Calculated properties

gas-phase dissociative ionization e⁻ + Ta(O)H(OiPr)2 → Ta(O)H(OiPr) + OiPr⁺ (rearranged) + 2 e⁻
functional: r²SCAN-D4//ωB97X-D3(BJ)
remark: not checked against measurements
thermochemical threshold energy at 0 K: 10.98 eV

the gas-phase ion-pair formation e⁻ + SnH2(NCMe) → SnH(NCMe)⁺ + H⁻ + e⁻, NCMe: acetonitrile
functional: PBE0-D3(BJ)//ωB97X-D3(BJ)
remark: not checked against measurements
thermochemical threshold energy at 0 K: 7.89 eV